Calculated properties

Within r2SCAN meta-GGA, an O atom (bonded to 1 In and 3 Zn; 3.05 Å from the defect) at an O vacancy (charge +2; the missing O was bonded to 2 In and 1 Ga; nearest metals In at 2.5 Å, In at 2.6 Å, Ga at 2.6 Å, Ga at 3.2 Å and Zn at 3.2 Å) in melt-quenched amorphous InGaZnO<sub>4</sub> (quench rate 3 K/ps) (remark: not checked against measurements; a learned potential made the glass; without the cell's charged background, about 0.2 eV higher per unit of positive charge; with the core hole its sign may differ) is found to have an initial-state O 1s core-level binding energy shift relative to the O average in the defect-free film of 0.13 eV and an O 1s binding energy shift in the initial-state approximation, relative to the same atom without the defect of -0.20 eV.